DFT results

Task: estimate the r2SCAN result for TiRhZnIn (space group F-43m).
Answer: formation energy -0.44 eV/atom